| compound | case | functional | remark | log10(k$_f$/s⁻¹) at 200 °C | log10(k$_f$/s⁻¹) at 300 °C | log10(k$_f$/s⁻¹) at 400 °C | log10 γ (reaction probability per gas-phase collision with the surface, no blocking by the layer, 300 °C) |
|---|---|---|---|---|---|---|---|
| reaction RuO4* → RuO3* + O* on Al-terminated RuAl(100) precovered with 4.7 C2H5 per nm² | 1.07 nm² surface supercell | harmonic transition-state theory on optB88-vdW//rev-vdW-DF2 | the same calculation in rev-vdW-DF2 missed its lab check on clean surfaces' barriers; the layer rearranges into a higher form than its reference, and a lower one may exist; only an estimate, as no saddle converged; may be too fast, as any rise to the separated fragments isn't counted | 10.9 | 11.2 | 11.4 | 0.0 |